Calculated properties

We ran transition-state theory on r²SCAN+rVV10 (no better than guessing on published processes) on the initial uptake of SiH4 with no inhibitor on Si(110), with one H on each top Si atom versus amorphous SiO2 with 4.1 OH per nm² (precursor at 10 Pa) (remark: this method missed its lab check on sticking probabilities; first steps on ideal surfaces, not a film's selectivity; one patch of a glass that a learned potential made; the slab has a lower form; this approach missed its lab check on selectivity; uptake on H-terminated Si(110) may be too low) and found that its log10 of the uptake rate on H-terminated Si(110) over that on SiO2 (400 °C) is -8.3, its log10 of the uptake rate on H-terminated Si(110) over that on SiO2 (500 °C) is -7.0 and its log10 of the uptake rate on H-terminated Si(110) over that on SiO2 (600 °C) is -6.0.